When a sheet of Hf3Zr2SSe9 (space group Cm) (2 layers) is calculated with HSE06+D3, the IP is 6.2 eV.

When the (100) surface of TiNb7 (space group I4/mmm) (9.2 Å film) is calculated with PBEsol, the density of states within about 0.2 eV of the Fermi energy is 1.428 states/eV per atom.

We ran TASK on the (100) tetragonal Co3Ti surface (space group No. 139) (7.1 Å slab) (remark: doubtful) and found that its magnetization M is 0.8 μ_B/atom.

Experimentally, undoped AgAlSe2 (chalcopyrite, I-42d) has a band gap of 2.55 eV. We ran HSE06 on a Li_Al center in chalcopyrite silver aluminum diselenide (site fraction 1/8) (remark: doubtful: the moment doesn't fit the electron count, so bands are partly filled on this k-mesh) and found that its calculated largest Eg near the Fermi energy is 2.093 eV, its calculated occupied-unoccupied gap is 0.000 eV, its total magnetic moment per cell is 1.747 μB and its largest atomic spin magnetic moment is 0.163 μB.

When a sheet of TaWO4 (space group Cm) (1 layer) is calculated with rVV10, the formation energy is -2.2 eV per atom.

We ran HSE06 on a V_Pd^{0} center (10-fold site) in monoclinic Pd2Co2Ti3As4 (space group No. 6) (33-atom host supercell) and found that its density of states within about 0.4 eV of the Fermi energy is 0.387 states/eV per atom.

We ran PBEsol on the (001) orthorhombic silver(I) nitrate surface (space group No. 18) (20.4 Å slab) and found that its electron affinity χ is 4.5 eV.

When an As_Ga^{0} center (site 2 of 2) in orthorhombic GaBAs2 (space group No. 42) (32-atom cell, μi = μi(pure element)) is calculated with HSE06 (remark: doubtful: it includes the strain energy of another functional's geometry), the energy of formation is 2.2 eV.